Simulation summary

At the PBE+D3(BJ) level, a 2D slab of rhombohedral diantimony triselenide (3 layers thick) shows an electron affinity (EA) of 4.9 eV. As measured, Sb2Se3 (Pnma) has an electron affinity of 4.15 eV.
According to LDA, HfGeSnSiO8 (I-4m2, #119) (remark: doubtful: it includes the strain energy of another functional's geometry) has a mixing energy relative to HfGeSi2O8 and HfGeSn2O8 in the I-4m2 structure of -42.43 meV per atom.
According to PBEsol, the Te_{As} defect (next to 6 Na and 3 Sr) in NaSrAs (P-62m, #189) (1 out of 9) has a substitution energy E_sub of 0.2 eV.
At the PBE level, La2PtAlSi2 (Imm2, #44) shows a mean density of states in a window of roughly ±0.2 eV centred on E_F of 0.641 states/eV per atom.
At the PBEsol level, In2Al2BAs5 (Cm, #8) shows a lattice constant a of 20.84 Å, a lattice constant b of 3.964 Å, a c of 5.694 Å, a density ρ of 4.909 g/cm³, a mean distance to the closest neighbouring atom of 2.345 Å and a lattice parameter β (conventional cell) of 105.8 deg.
According to r²SCAN, the Sb_{Zn} defect (site 2 of 5) in Zn5STe4 (R3m, #160) (1 out of 20) has a lattice constant a of 4.267 Å, a c of 51.85 Å, an average distance from the impurity site to the 4 nearest atoms of 2.886 Å and a change in cell volume per atom of 2.005 %.
At the PBEsol level, the As_{Se} defect in CaY2Te2Se2 (P2/m, #10) (1 out of 8) shows a computed largest energy gap near the Fermi level of 0.321 eV and a computed HOMO-LUMO gap of 0.166 eV.
At the HSEsol level, the CuTlSe2 (110) surface (I-42d, #122) (4.1-Å-thick slab) shows a computed E_g (direct) of 0.903 eV.
At the PBEsol level, the As_{Zn}^{0} defect in KZnAs (P63/mmc, #194) (simulation box of 24 atoms) (remark: doubtful: the moment doesn't fit the electron count, so bands are partly filled on this k-mesh) shows a net magnetic moment of the simulation cell (spin only) of 0.556 Bohr magnetons and a highest spin magnetic moment among all atomic sites of 0.109 Bohr magnetons.
According to RPBE, Sr3CaZn2W2O12 (P1, #1) (remark: doubtful: it includes the strain energy of another functional's geometry) has a formation energy of -2.2 eV per atom.
At the PW91 level, the Mn_{In} defect (site 1 of 2) in In2Ga2Se3Te (P3m1, #156) (1 out of 8) shows a highest spin magnetic moment among all atomic sites of 4.253 Bohr magnetons.
According to revPBE, a 2D slab of LaYGeI2 (R3m, #160) (2 layers thick) (remark: doubtful: the gap is so narrow that the bands may be crossed or inverted) has a computed E_g (direct) of 0.296 eV.
According to SevenNet-l3i5 (machine-learned potential), Ge3SSeTe (P3m1) (remark: doubtful: it relaxed to a cell whose proportions differ from the given one's by over 8%) has a formation energy of -0.2 eV per atom.
According to PBEsol, the In2GaAs3 (100) surface (I-4m2, #119) (6.3-Å-thick slab) has an electron affinity (EA) of 4.7 eV.
At the PBE level, the palladium (001) surface (11.7-Å-thick slab) (remark: doubtful: it includes the strain energy of another functional's geometry) shows a surface energy of 1.6 J m-2. Experiment gives Pd (fcc, Fm-3m) a mean surface energy of 2.1 J/m².
At the PBE level, Zr4Co7Ge6 (Im-3m, #229) shows a mean density of states in a window of roughly ±0.4 eV centred on E_F of 0.535 states/eV per atom.